Calculated properties

According to DFT (PBEsol), Cd substituting for Au (6-fold site) in Ni2AuIn2 in P3m1 (1 in 6) has a ΔE_sub of -0.16 eV. At the MS-B86bl level, trigonal PbSn₂Se₂Te(11-20) surface in P3m1, No. 156 (8.6-Å-thick slab) shows an ionization potential of 4.50 eV. At the DFT-LDA level, orthorhombic In₂PSb(110) surface in Amm2, No. 38 (9.1-Å-thick slab) shows an electronic density of states near the Fermi level (within about 0.2 eV) of 0.291 states/eV per atom. At the PBEsol+DMFT level, orthorhombic TlNiO₃(001) surface in Pnma, No. 62 (10.4-Å-thick slab) shows a calculated band gap E_g of 0.00 eV. According to r2SCAN meta-GGA, a Ga_Zn center in monoclinic Mg₆ZnAl in C2/m, No. 12 (site fraction 1/4) has a ΔE_sub of -0.14 eV. At the DFT (PBEsol) level, a Te_Se center (site 6 of 6) in monoclinic SnPSe₃ in Pc, No. 7 (doped with 8.33% tellurium) shows an average nearest-neighbor distance at the doped site of 2.465 Å. According to DFT (PBEsol), the (100) surface of RbMgBi in P4/nmm (9.9 Å film) has a conduction band minimum below the vacuum level of 2.84 eV. According to HSE06 hybrid DFT, a (010) slab of Co₂Ge₃ (around 10 angstroms thick, outermost germanium swapped out for silicon) has a calculated band gap E_g of 0.00 eV.